First-principles data

clean tungsten (110) surface, reaction MoCp2H2 → C10H11Mo* + H* (by C-H scission; MoCp2H2 = bis(cyclopentadienyl)dihydridomolybdenum) at a full inhibitor layer of butanethiol (bound by BuSH → C4H9* + S* + ½ H2; 2.7 per nm²), slab cell with a surface area of 1.48 nm² by optB88-vdW//r2SCAN+rVV10 (remark: not checked against measurements; the inhibitors move aside, over an unknown barrier) → reaction energy to the adsorbed products, relative to the separated reactants -2.02 eV
H2S/α-Al2O3(0001) adsorption system, bare surface, associative (non-dissociative) adsorption at 0.73 nm⁻² by RPBE-D3//r2SCAN+rVV10 (remark: not checked against measurements; at best metastable, as a reacted form is lower in r2SCAN+rVV10) → adsorption energy, defined as E(adsorbate/surface) − E(surface) − E(free adsorbate) -0.93 eV